1. HfSiC2 (P-4m2, No. 115), +2% biaxial strain in the (001) plane: PET-MAD-S 1.6 (machine-learned potential) strain energy per atom 5.809 meV atom⁻¹, mean biaxial stress (tension positive) 3.534 GPa
2. HAlO2 (Pmn21, No. 31), +1.5% biaxial strain in the (001) plane: MACE-MPA-0 (machine-learned potential) strain energy per atom 3.755 meV atom⁻¹, mean biaxial stress (tension positive) 5.370 GPa
3. NiGa (R-3m): PBE D(E) averaged from about 0.4 eV below to about 0.4 eV above EF 0.445 states/eV per atom
4. InB2P2As (P3m1): PET-OMat-S (machine-learned potential) mean atomic volume 16.5 A^3/atom